Simulation summary

At the PET-OMat-S (machine-learned potential) level, Co5NiCu [R3m] shows a wavenumber of the lowest-lying optical phonon at the Brillouin zone centre (negative if imaginary) of 61.22 1/cm.